We ran optB88-vdW//rev-vdW-DF2 on the surface step CH$_3$NC* + O* → CH$_2$NC* + OH* on the (111) face of molybdenum (remark: the same calculation in rev-vdW-DF2 missed its lab check) and found that its energy barrier measured from the isolated adsorbed reactants is 1.37 eV.
We ran r²SCAN+rVV10//rev-vdW-DF2 on the reaction between surface-bound SiCH3 and H that leaves CH4 and Si adsorbed on a δ-Ni2Si(100) surface terminated by nickel (Miller indices for b < a < c) (remark: the same calculation in rev-vdW-DF2 missed its lab check) and found that its energy barrier measured from the isolated adsorbed reactants is 2.14 eV.
When the reaction CCHCCHO* + O* → CCHCCO* + OH* on Ru(10-11) is calculated with RPBE//rev-vdW-DF2, the energy barrier measured from the isolated adsorbed reactants is 1.96 eV.
We ran rev-vdW-DF2 on the surface step Ir(CH$_2$CHCH$_2$)$_3$* + H* → Ir(CH$_2$CHCH$_2$)$_2$* + CH$_3$CHCH$_2$* on the (111) face of iridium (remark: this method missed its lab check; only an estimate, as no saddle converged) and found that its energy barrier measured from the isolated adsorbed reactants is 0.83 eV.
We ran optB88-vdW//rev-vdW-DF2 on the reaction Ni(EtCp)2* + H* → Ni(EtCp)* + EtCpH* on Ni/Si-terminated NiSi(111) (EtCpH: 1-ethylcyclopentadiene) (remark: the same calculation in rev-vdW-DF2 missed its lab check; the path may rise further; only an estimate, as no saddle converged) and found that its energy barrier measured from the isolated adsorbed reactants is 1.76 eV.
When the surface reaction IrCl(CO)3* + AlCl3* ⟶ Ir(CO)3* + AlCl4* on the Al/Ir-terminated IrAl(110) slab is calculated with optB88-vdW//rev-vdW-DF2 (remark: the same calculation in rev-vdW-DF2 missed its lab check; only an estimate, as no saddle converged; further bonds break past the saddle), the energy barrier measured from the isolated adsorbed reactants is 0.31 eV.
We ran optB88-vdW//rev-vdW-DF2 on the reaction Ti(CH3CH(CH3)O)* + H* → Ti* + CH3CH(CH3)OH* on N/Ti-terminated TiN(100) (remark: the same calculation in rev-vdW-DF2 missed its lab check; the saddle is only one stage's, and another may be higher; DFT didn't follow the whole path) and found that its energy barrier measured from the isolated adsorbed reactants is 1.54 eV.
When the reaction TaI5* + SiCl3* → TaI4* + SiCl3I* on Si-terminated TaSi2(10-12) is calculated with rev-vdW-DF2 (remark: this method missed its lab check; the barrier may be far too high, as the path may not begin at the reactant's lowest pose; only an estimate, as no saddle converged; further bonds break past the saddle), the energy barrier measured from the isolated adsorbed reactants is 0.87 eV.
When the reaction Rh(cod)* + O* → Rh* + cyclo[CH(O)CH2CH2CHCHCH2CH2CH]* on Rh(211) (cod: 1,5-cyclooctadiene) is calculated with r²SCAN+rVV10//rev-vdW-DF2 (remark: the same calculation in rev-vdW-DF2 missed its lab check; the saddle has no imaginary mode on a rigid slab; the saddle is only one stage's, and another may be higher; DFT didn't follow the whole path; the slab's lower magnetic state isn't used), the energy barrier measured from the isolated adsorbed reactants is 2.67 eV.
We ran rev-vdW-DF2 on the reaction Ni(tmeda)Cl2* + Al(CH3)3* → Ni(tmeda)Cl* + Al(CH3)3Cl* on Al/Ni-terminated NiAl(110) (tmeda: tetramethylethylenediamine) (remark: this method missed its lab check; close to its periodic image, so may depend on the cell's size; the path may rise further; only an estimate, as no saddle converged; further bonds break past the saddle) and found that its energy barrier measured from the isolated adsorbed reactants is 0.28 eV.
We ran r²SCAN+rVV10//rev-vdW-DF2 on the surface reaction MoO(OH)* + H* → MoO* + H$_2$O* on the Si-terminated (112) surface of tetragonal MoSi$_2$ (remark: the same calculation in rev-vdW-DF2 missed its lab check; the saddle is only one stage's, and another may be higher; DFT didn't follow the whole path) and found that its energy barrier measured from the isolated adsorbed reactants is 1.67 eV.
We ran rev-vdW-DF2 on the conversion of adsorbed MoO$_2$Cl$_2$ and adsorbed SiI$_3$ into adsorbed MoO$_2$Cl and adsorbed SiClI$_3$ on Si-terminated Mo$_3$Si(110) (remark: this method missed its lab check; close to its periodic image, so may depend on the cell's size; further bonds break past the saddle) and found that its energy barrier measured from the isolated adsorbed reactants is 0.82 eV.
We ran RPBE//rev-vdW-DF2 on the reaction Ti(CH$_3$)* + H* → Ti* + CH$_4$* on Al-terminated Al$_3$Ti(110) (remark: the saddle is only one stage's, and another may be higher; DFT didn't follow the whole path) and found that its energy barrier measured from the isolated adsorbed reactants is 0.23 eV.
We ran rev-vdW-DF2 on the bimolecular surface step from Al(CH3CH(CH2)CH3)2* + RuCl4* to Al(CH3CH(CH2)CH3)2Cl* + RuCl3* on RuAl(100) terminated by Al atoms (remark: this method missed its lab check; the barrier may be too low, as DFT didn't follow the whole path) and found that its energy barrier measured from the isolated adsorbed reactants is 0.16 eV.
When the reaction TaF5* + AlCl2* → TaF4* + AlCl2F* on Al-terminated Al3Ta(110) is calculated with RPBE//rev-vdW-DF2, the energy barrier measured from the isolated adsorbed reactants is 0.12 eV.
We ran RPBE//rev-vdW-DF2 on the reaction (MeCp)* + O* → cyclo[C(CH2)CHCHCHCH]* + OH* on Pt(111) (remark: the barrier may be too low, as DFT didn't follow the whole path) and found that its energy barrier measured from the isolated adsorbed reactants is 0.89 eV.
When the reaction Me-amd* + O* → CH3NC(CH3)NCH2* + OH* on Ni(111) (Me-amd: N,N'-dimethylacetamidinate) is calculated with optB88-vdW//rev-vdW-DF2 (remark: the same calculation in rev-vdW-DF2 missed its lab check), the energy barrier measured from the isolated adsorbed reactants is 1.23 eV.
We ran r²SCAN+rVV10//rev-vdW-DF2 on the reaction W(Cp)* + O* → W* + cyclo[CH(O)CHCHCHCH]* on W(110) (remark: the same calculation in rev-vdW-DF2 missed its lab check; the saddle is only one stage's, and another may be higher; the barrier may be too low, as DFT didn't follow the whole path; DFT didn't follow the whole path) and found that its energy barrier measured from the isolated adsorbed reactants is 2.42 eV.
We ran optB88-vdW//rev-vdW-DF2 on the reaction Cu(P(CH3)3)(acac)* + H* → Cu(P(CH3)3)* + Hacac* on Al-terminated θ-CuAl2(001) (Hacac: acetylacetone (enol), acac: acetylacetonate) (remark: the same calculation in rev-vdW-DF2 missed its lab check; a bond is so stretched that an adsorbate may be little more than its pieces; the barrier may be far too high, as the path may not begin at the reactant's lowest pose; probably too high; only an estimate, as no saddle converged) and found that its energy barrier measured from the isolated adsorbed reactants is 1.98 eV.
When the reaction Mo((CH3)3CN)2(N(CH3)2)2* + H* → Mo((CH3)3CN)2(N(CH3)2)* + HN(CH3)2* on Mo/N-terminated β-Mo2N(001) is calculated with RPBE//rev-vdW-DF2 (remark: the program warned about an electronic state; the saddle is only one stage's, and another may be higher; DFT didn't follow the whole path), the energy barrier measured from the isolated adsorbed reactants is 1.62 eV.
When the surface reaction Si$_2$H$_6$* + Br* → SiH$_3$SiH$_2$* + HBr* on the Si-terminated (112) surface of tetragonal WSi$_2$ is calculated with rev-vdW-DF2 (remark: this method missed its lab check; a lower path, on which other bonds change too, may exist), the energy barrier measured from the isolated adsorbed reactants is 1.24 eV.
When the reaction CoCp(CO)2* + H* → Co(CO)2* + CpH* on Si-terminated CoSi2(111) is calculated with r²SCAN+rVV10//rev-vdW-DF2 (remark: the same calculation in rev-vdW-DF2 missed its lab check; DFT didn't follow the whole path), the energy barrier measured from the isolated adsorbed reactants is 1.57 eV.
When the reaction H2O* + O* → 2 OH* on N-terminated ε-TaN(10-11) is calculated with rev-vdW-DF2 (remark: this method missed its lab check), the energy barrier measured from the isolated adsorbed reactants is 0.40 eV.
When the reaction TiCpCl3* + SiH3* → TiCpCl2* + SiH3Cl* on Si-terminated TiSi(210) (axes b < c < a) is calculated with optB88-vdW//rev-vdW-DF2 (remark: the same calculation in rev-vdW-DF2 missed its lab check), the energy barrier measured from the isolated adsorbed reactants is 0.26 eV.